Simulation summary

Within r2SCAN+U, Ba2PbNpO6 (space group C2/m, No. 12) is found to have a cell volume per atom of 17.4 Å³ per atom.

Within r2SCAN+rVV10, NiZr2Te4 (space group Cm, No. 8) is found to have a cell volume per atom of 26.0 Å³ per atom.

Within DFT-r2SCAN, FeRuIr2 (space group Pmmm, No. 47) is found to have a cell volume per atom of 13.6 Å³ per atom.

LiPaF6 (space group R-3, No. 148) was studied in DFT-r2SCAN, where its cell volume per atom equals 14.1 Å³ per atom.

RbAgHgCl4 (space group P2_1/m, No. 11) was studied in r2SCAN+rVV10, where its cell volume per atom equals 27.7 Å³ per atom.

LaY3Ti4O12 (space group Pm) was studied in r2SCAN+U, where its cell volume per atom equals 11.9 Å³ per atom.

CaRuIrC2 (space group I-4m2) was studied in DFT-r2SCAN, where its cell volume per atom equals 14.2 Å³ per atom.

Pt8Si2B (space group C2/m, No. 12) was studied in DFT-r2SCAN, where its cell volume per atom equals 15.1 Å³ per atom.

CrMnFeGa (space group F-43m) was studied in DFT-r2SCAN, where its cell volume per atom equals 12.8 Å³ per atom.

Within DFT-r2SCAN, Sc6Mg3O (space group R-3m) is found to have a cell volume per atom of 21.4 Å³ per atom.

Ba2ScPuO6 (space group Fm-3m) was studied in DFT-r2SCAN, where its cell volume per atom equals 15.2 Å³ per atom.

Within DFT-r2SCAN, ScHfIrGa (space group P4mm, No. 99) is found to have a cell volume per atom of 17.8 Å³ per atom.

BeAlH5 (space group P2_1, No. 4) was studied in DFT-r2SCAN, where its cell volume per atom equals 8.8 Å³ per atom.

Within r2SCAN+rVV10, C11H10F2O2 (space group P-1, No. 2) is found to have a cell volume per atom of 9.3 Å³ per atom.

Within DFT-r2SCAN, Fe7Co2 (space group P-3m1, No. 164) is found to have a cell volume per atom of 11.5 Å³ per atom.

Rb2KWS4 (space group I-4, No. 82) was studied in r2SCAN+rVV10, where its cell volume per atom equals 32.8 Å³ per atom.